Calculated properties

Compound	Space group	Method	DOS within ~0.2 eV of EF [states/eV per atom]
SrAgBi	I41md	HISS	0.067